We ran HSE06 on a Si dangling bond (backed by two Si and one O) with Sb in place of the Si near the interface of HfO2 on Si(001) (in the silicon, 0.5 Å away from interface 1 with HfO2, top (001) face) (remark: one site in one model; shallow levels aren't counted) and found that its stable charge across the gap of Si is 0.00 e.
We ran HSE06 on a Si dangling bond (backed by three O) with Sb in place of the Si near the interface of SiO2 on Si(001) (in the amorphous SiO2, 3.1 Å away from interface 1) (remark: one site in one model; shallow levels aren't counted) and found that its stable charge across the gap of Si is 0.00 e.
When a Si dangling bond (backed by two N and one O) with added H near the interface of Si4O5N2 on Si(001) (in the amorphous Si4O5N2, 4.1 Å away from interface 1) is calculated with r²SCAN (remark: one site in one model; shallow levels aren't counted; a lower structure may be missing), the stable charge across the gap of Si is 0.00 e.
When a Si dangling bond (backed by two Si and one O) with added H near the interface of HfO2/SiO2 on Si(001) (model 2) (depth 0.6 Å in the Si, lower (001) face against SiO2, interface 4) is calculated with r²SCAN (remark: one site in one model; shallow levels aren't counted; a lower structure may be missing), the stable charge across the gap of Si is 0.00 e.
We ran HISS on V_O near the Al2O3/Si(001) interface (0.2 Å into the amorphous Al2O3 from interface 1, the upper (001) face of Si against Al2O3) (remark: one site in one model; shallow levels aren't counted) and found that its stable charge across the gap of Si is 0.00 e.